{"compound": "YCrB4-type TmAlB4", "system": "neutral B-site vacancy, Wyckoff site 4h, x = 0.11, y = 0.55, z = 0.5, boron-rich growth", "method": "DFT-r2SCAN", "E_f [eV]": 2.66}
{"compound": "tetragonal Fe2B", "system": "neutral B-site vacancy, μ_B at the B-rich limit", "method": "DFT-r2SCAN", "E_f [eV]": 1.65}
{"compound": "(VO)2(SeO3)3", "space_group": "P2_1/c, No. 14", "system": "neutral O-site vacancy, in the oxygen-rich limit, 4e position at fractional coordinates 0.45, 0.17, 0.07", "method": "DFT-r2SCAN", "E_f [eV]": 2.10}
{"compound": "K4HgAs2", "space_group": "R-3m", "system": "neutral Hg vacancy, Hg-rich", "method": "r2SCAN+rVV10", "remark": "ends as As on Hg's site beside a vacancy of As", "E_f [eV]": 1.80}
{"compound": "quartz-type BPO4", "system": "neutral P-site vacancy, μ_P at the P-rich limit", "method": "DFT-r2SCAN", "E_f [eV]": 13.48}
{"compound": "Mg2V2O7", "space_group": "P-1", "system": "neutral V vacancy, site 2i at 0.46 0.15 0.36, V-rich", "method": "DFT-r2SCAN", "E_f [eV]": 11.62}
{"compound": "NiGa5", "space_group": "I4/mcm", "system": "neutral Ni vacancy, Ni-rich", "method": "DFT-r2SCAN", "E_f [eV]": 1.77}
{"compound": "orthorhombic FeS2", "system": "neutral Fe-site vacancy, μ_Fe at the Fe-rich limit", "method": "DFT-r2SCAN", "E_f [eV]": 2.95}
{"compound": "La21Mn8C12Bi7", "space_group": "Fm-3m, No. 225", "system": "neutral C-site vacancy, μ_C at the C-rich limit", "method": "DFT-r2SCAN", "E_f [eV]": 1.30}
{"compound": "Zr4Al3C6", "space_group": "P6_3/mmc, No. 194", "system": "neutral Al-site vacancy, Wyckoff position 4f (1/3, 2/3, 0.69), Al-rich conditions", "method": "DFT-r2SCAN", "E_f [eV]": 3.10}
{"compound": "Ca2AlF7", "space_group": "Pnma, No. 62", "system": "neutral F-site vacancy, 4c site (0.1, 0.25, 0.63), under F-rich conditions", "method": "DFT-r2SCAN", "E_f [eV]": 6.98}
{"compound": "tetragonal SnP", "system": "neutral P-site vacancy, μ_P at the P-rich limit", "method": "DFT-r2SCAN", "E_f [eV]": 0.94}
{"compound": "ZrSiS", "space_group": "P4/nmm, No. 129", "system": "neutral S-site vacancy, μ_S at the S-rich limit", "method": "DFT-r2SCAN", "E_f [eV]": 3.81}
{"compound": "Cu2(PO4)F", "space_group": "C2/c, No. 15", "system": "neutral P-site vacancy, μ_P at the P-rich limit", "method": "DFT-r2SCAN", "E_f [eV]": 11.32}
{"compound": "AlB2-type MnB2", "space_group": "P6/mmm", "system": "neutral B vacancy, B-rich", "method": "DFT-r2SCAN", "E_f [eV]": 1.26}
{"compound": "Mg5TeSe4", "space_group": "I-4m2, No. 119", "system": "neutral Se-site vacancy, Wyckoff position 4f at (0, 0.5, 0.64), in the Se-rich limit", "method": "r2SCAN+rVV10", "E_f [eV]": 4.55}
{"compound": "La3B2N4", "space_group": "Immm, No. 71", "system": "neutral La-site vacancy, Wyckoff 2a, (x, y, z) = (0, 0, 0), La-rich chemical potentials", "method": "DFT-r2SCAN", "E_f [eV]": 4.17}
{"compound": "Ga3AlN4", "space_group": "Cm, No. 8", "system": "neutral N-site vacancy, Wyckoff 2a, (x, y, z) = (0.44, 0, 0.77), N-rich chemical potentials", "method": "DFT-r2SCAN", "E_f [eV]": 4.20}
{"compound": "Rb2Os3O5Cl7", "space_group": "C2/c, No. 15", "system": "neutral O-site vacancy, Wyckoff 4a, (x, y, z) = (0, 0, 0), O-rich chemical potentials", "method": "DFT-r2SCAN", "E_f [eV]": 3.70}
{"compound": "PrNiZn", "space_group": "P-62m", "system": "neutral Pr vacancy, Pr-rich", "method": "DFT-r2SCAN", "E_f [eV]": 2.10}
{"compound": "beta-Y5Mg24", "system": "neutral Y-site vacancy, 8c site (0.19, 0.19, 0.19), under Y-rich conditions", "method": "DFT-r2SCAN", "E_f [eV]": 1.74}
{"compound": "C49 TiSi2", "system": "neutral Si-site vacancy, 4c site (0, 0.44, 0.25), under Si-rich conditions", "method": "DFT-r2SCAN", "E_f [eV]": 0.77}
{"compound": "Sm4N2S3", "space_group": "C2/m, No. 12", "system": "neutral Sm-site vacancy, 4i site at (0.44, 0, 0.14), Sm-rich conditions", "method": "DFT-r2SCAN", "E_f [eV]": 7.97}
{"compound": "Na8SnSb4", "space_group": "Fd-3m, No. 227", "system": "neutral Sn-site vacancy, μ_Sn at the Sn-rich limit", "method": "r2SCAN+rVV10", "remark": "ends as Sb on Sn's site beside a vacancy of Sb", "E_f [eV]": 1.68}
{"compound": "rock-salt YSb", "space_group": "Fm-3m", "system": "neutral Y vacancy, Y-rich", "method": "r2SCAN+rVV10", "E_f [eV]": 5.37}
{"compound": "Ni3Sb4O6F6", "space_group": "I-43m, No. 217", "system": "neutral F-site vacancy, μ_F at the F-rich limit", "method": "r2SCAN+U", "E_f [eV]": 5.43}
{"compound": "Ba8ZrTi7O24", "space_group": "I4mm, No. 107", "system": "neutral Ti-site vacancy, 4b position, fractional coordinates (0, 0.5, 0.38), titanium-rich conditions", "method": "DFT-r2SCAN", "E_f [eV]": 13.22}
{"compound": "LaAl3(BO3)4", "space_group": "R32", "system": "neutral O vacancy, site 18f at 0.03 0.22 0.2, O-rich", "method": "DFT-r2SCAN", "E_f [eV]": 6.73}
{"compound": "LaRu3Si2", "space_group": "P6/mmm, No. 191", "system": "neutral La-site vacancy, μ_La at the La-rich limit", "method": "DFT-r2SCAN", "E_f [eV]": 4.67}
{"compound": "Lu6Ge4O17", "space_group": "P2/c, No. 13", "system": "neutral O-site vacancy, in the oxygen-rich limit, 2e position at fractional coordinates 0, 0.53, 0.25", "method": "DFT-r2SCAN", "E_f [eV]": 3.49}
{"compound": "sillenite-type Bi12TiO20", "system": "neutral O-site vacancy, 24f (0.01, 0.37, 0.75), under oxygen-rich growth conditions", "method": "DFT-r2SCAN", "E_f [eV]": 3.27}
{"compound": "Mg8Rh4B", "space_group": "Fd-3m, No. 227", "system": "neutral Mg-site vacancy, 48f (0.42, 0.12, 0.12), under magnesium-rich growth conditions", "method": "DFT-r2SCAN", "E_f [eV]": 2.06}